Simulation summary

DFT (r2SCAN) gives an O atom (bonded to 2 In and 1 Ga at 1.82 to 2.11 Å) (the lower in coupling of 2 such) in low-density a-InGaZnO₄ model with ρ = 4.75 g·cm⁻³ (defect-free, melt-quenched sample 5) (remark: such values missed their lab check; a learned potential made the glass) a quadrupole coupling C_Q of ¹⁷O of 3.82 MHz and a field-gradient asymmetry η of 0.64.